antiparallel two-layer stack with the lower GaSe layer on AbbA sites and the upper SnSe2 layer on CbA sites, sites labeled bottom to top, uppercase for anions and lowercase for cations, strained to the same lattice parameter / r2SCAN+rVV10 (remark: not checked against measurements) / energy of the top of the valence band measured from the vacuum level on the upper side, at 0.21 of the distance from Γ to K: -5.940 eV / share of the VBM partial charge density in layer 1 from the bottom: 86 % / share of the VBM partial charge density in layer 2 from the bottom: 14 % / E_CBM(M) − E_vac (top side): -5.181 eV / layer 1 contribution to the CBM (layers counted from the bottom): 3 % / layer 2 contribution to the CBM (layers counted from the bottom): 97 %